PET-OMAD-S (machine-learned potential) predicts that PbGeSi₄ (#156) has a stiffness matrix element C44 of 24.13 GPa, a Poisson's ratio νH in the Hill approximation of 0.307, a polycrystalline longitudinal elastic wave velocity vl of 4.737 km s⁻¹, a S-wave velocity of the polycrystalline material of 2.502 km s⁻¹ and a Debye temperature from elastic constants of 291.6 K.
PBEsol predicts that RbAgSe (#194) has a stiffness matrix element C44 of 13.79 GPa, a Poisson's ratio νH in the Hill approximation of 0.270, a polycrystalline longitudinal elastic wave velocity vl of 3.253 km s⁻¹, a S-wave velocity of the polycrystalline material of 1.827 km s⁻¹ and a Debye temperature from elastic constants of 197.5 K.
MACE-MPA-0 (machine-learned potential) gives La₅YAu₄Li₂ (#107) a stiffness matrix element C44 of 14.06 GPa, a Poisson's ratio νH in the Hill approximation of 0.341, a polycrystalline longitudinal elastic wave velocity vl of 2.788 km s⁻¹, a S-wave velocity of the polycrystalline material of 1.370 km s⁻¹ and a Debye temperature from elastic constants of 152.5 K.
SevenNet-0 (machine-learned potential) gives CuAl₄Si (#141) a stiffness matrix element C44 of 23.66 GPa and a Poisson's ratio νH in the Hill approximation of 0.413.